Simulation summary

olivine-type MgMnGeO<sub>4</sub> | r2SCAN+U | shortest Ge–O bond length: 1.73 Å | shortest Mg–O bond length: 2.10 Å | shortest Mn–O bond length: 2.14 Å
tetragonal TiNi<sub>2</sub>In<sub>5</sub> (space group No. 139) | DFT-r2SCAN | shortest Ni–In bond length: 2.63 Å | shortest Ti–In bond length: 3.03 Å